First-principles data

r2SCAN+rVV10 predicts that layered hexagonal (held flat) ZnO with Na on 8.33% of the cation sites and In on 8.33% of the cation sites (stress-free, one quasi-random Zn40Na4In4O48 cell) has an effective number of nearest neighbors of O of 4.4 and a mean interatomic distance from O to its bonded neighbors of 2.046 Å.
optB88-vdW on rev-vdW-DF2 geometries predicts that an ordered monolayer of the phosphonic acid C18H39O3P (R-PO(OH)2 → RPO3* + H2, R = octadecyl) on bare Ag(111) (4.63 molecules per nm², 1 per cell) (remark: not checked against measurements; noisy by about 0.05 eV) has a bare-substrate work function of 4.78 eV.
r2SCAN+rVV10 predicts that the band of the symmetric C-H stretch of CH3 bonded to N (one mode per cell) at the reacting site after the step NMe2* → MeN=CH2* + H* (earlier: NMe2 is adsorbed alone) on bare molybdenum (110) substrate (A_cell = 1.1 nm²) (remark: the product may have lower forms) has a mean bond length ⟨r⟩ of the stretching bonds of 1.096 Å and an axial component of the bond's Cartesian interatomic force constant of 29.0 eV/Å².
ωB97M-V//ωB97X-D3(BJ) predicts that gas-phase ligand exchange between GaF3 and SiCl4 to form GaClF2 and SiCl3F has an Eckart-barrier tunneling enhancement factor at the highest saddle point at 100 °C of 1, an Eckart-barrier tunneling enhancement factor at the highest saddle point at 200 °C of 1, an Eckart-barrier tunneling enhancement factor at the highest saddle point at 300 °C of 1 and an Eckart-barrier tunneling enhancement factor at the highest saddle point at 400 °C of 1.